{"compound": "tetragonal Ba2SnZrO6", "space_group": "P4/mmm, #123", "method": "GGA-PBEsol", "crystallographic density Dx [g/cc]": 6.746, "unit-cell edge length a [Å]": 5.854, "cell length c [Å]": 4.170}